DFT results

r²SCAN run on wurtzite GaN (P63mc, #186), Al_{Ga}-N_{i} pair, charge -1, C1 symmetry, local vibrational mode: the 5th highest of 8, in a phonon gap (remark: its lab check passed, but had no case like this) finished: Δω_harm (¹⁴N → ¹⁵N at the defect N) = -2.0 cm⁻¹, harmonic isotopic shift on substituting ¹⁵N for ¹⁴N at a site 1.49 Å from the defect's N = -3.6 cm⁻¹
r²SCAN run on diamond cubic Si, N_{Si}-H_{i} pair, charge 0, C3v symmetry, local vibrational mode: the highest of 3, mainly a stretch of Si-H finished: Δω_harm (H→D at the defect) = -638.3 cm⁻¹, H/D wavenumber ratio in the harmonic approximation on deuteration of the defect = 1.393, ²⁸Si→³⁰Si isotope shift of the harmonic frequency for one Si atom 1.47 Å from the defect's H = -2.2 cm⁻¹
r²SCAN run on baddeleyite-type HfO2, Zr_{Hf}-N_{i} pair, charge +3, C1 symmetry, local vibrational mode: the highest of 2 (remark: its lab check passed, but had no case like this; the structure may be metastable in r2SCAN) finished: Δω_harm (¹⁴N → ¹⁵N at the defect N) = -24.7 cm⁻¹
r²SCAN run on low quartz (SiO2), C_{Si}-Sn_{Si} pair, charge 0, C1 symmetry, local vibrational mode: the 2nd highest of 5, in a phonon gap (remark: its lab check passed, but had no case like this; the structure may be metastable in r2SCAN) finished: harmonic isotopic shift Δν relative to ¹²C on ¹³C labeling of the defect's C atom = -17.2 cm⁻¹, harmonic wavenumber shift Δν for ¹⁸O-for-¹⁶O substitution at a neighboring oxygen atom = -29.9 cm⁻¹
r²SCAN run on 4H-SiC (P63mc), Ti on Si's site next to interstitial H, 4H polytype, charge +1, Cs symmetry, local vibrational mode: the highest of 2, mainly a stretch of C-H (remark: rough, as the stretch pulls hard on its neighbours) finished: Δω_harm (H→D at the defect) = -885.4 cm⁻¹, H/D wavenumber ratio in the harmonic approximation on deuteration of the defect = 1.373, ¹²C→¹³C isotope shift of the harmonic frequency for one C atom 1.08 Å from the defect's H = -7.2 cm⁻¹
r²SCAN run on zinc-blende GaAs (F-43m), C on As's site next to interstitial H, charge 0, C3v symmetry, local vibrational mode: the 3rd highest of 4, 2-fold degenerate finished: Δω_harm (H→D at the defect) = -78.1 cm⁻¹, H/D wavenumber ratio in the harmonic approximation on deuteration of the defect = 1.163, harmonic isotopic shift Δν relative to ¹²C on ¹³C labeling of the defect's C atom = -16.4 cm⁻¹
r²SCAN run on C (Fd-3m), interstitial C next to interstitial H, charge -1, Cs symmetry, local vibrational mode: the 2nd highest of 7 found about its light atoms finished: Δω_harm (H→D at the defect) = -8.7 cm⁻¹, H/D wavenumber ratio in the harmonic approximation on deuteration of the defect = 1.005, harmonic isotopic shift Δν relative to ¹²C on ¹³C labeling of the defect's C atom = -23.1 cm⁻¹, Δω_harm (¹²C→¹³C, one C at 1.31 Å from defect C) = -36.6 cm⁻¹
r²SCAN run on alpha-Al2O3 (R-3c, #167), C_{Al}-C_{O} pair, charge -3, C1 symmetry, local vibrational mode: the only one, mainly a stretch of C-C (remark: its lab check passed, but had no case like this) finished: harmonic vibrational frequency shift on substituting ¹³C for both ¹²C atoms of the defect = -75.7 cm⁻¹
r²SCAN run on β-Si3N4, point defect C_{i}, charge +3, Cs symmetry, local vibrational mode: the highest of 3 finished: harmonic isotopic shift Δν relative to ¹²C on ¹³C labeling of the defect's C atom = -30.3 cm⁻¹
r²SCAN run on monoclinic ZrO2 (P21/c, #14), Nb_{Zr}-H_{i} pair, charge -1, C1 symmetry, local vibrational mode: the 2nd highest of 3 finished: Δω_harm (H→D at the defect) = -333.1 cm⁻¹, H/D wavenumber ratio in the harmonic approximation on deuteration of the defect = 1.374
r²SCAN run on zircon-type HfSiO4, Al_{Si}-H_{i} pair, charge 0, C1 symmetry, local vibrational mode: the highest of 4, mainly a stretch of O-H (remark: rough, as the stretch pulls hard on its neighbours) finished: Δω_harm (H→D at the defect) = -921.7 cm⁻¹, H/D wavenumber ratio in the harmonic approximation on deuteration of the defect = 1.374, ¹⁶O → ¹⁸O isotope shift of the harmonic frequency for an O atom 0.98 Å from the defect H atom = -10.8 cm⁻¹
r²SCAN run on monoclinic HfZrO4 (Pc, #7), Si_{Hf}-H_{i} pair, polar orthorhombic phase, Hf and Zr in alternate (001) planes, charge -1, C1 symmetry, local vibrational mode: the highest of 6, mainly a stretch of Si-H finished: Δω_harm (H→D at the defect) = -765.9 cm⁻¹, H/D wavenumber ratio in the harmonic approximation on deuteration of the defect = 1.391, Δω_harm (²⁸Si→³⁰Si at defect Si) = -2.9 cm⁻¹
r²SCAN run on monoclinic InGaZnO4 (P2/m, #10), N_{O}-Zn_{Ga} pair, Ga and Zn ordered in rows, charge +3, C1 symmetry, local vibrational mode: the 3rd highest of 3, mostly of atoms other than the defect's N (remark: its lab check passed, but had no case like this; may lie within the host's longitudinal optical band) finished: Δω_harm (¹⁴N → ¹⁵N at the defect N) = -1.9 cm⁻¹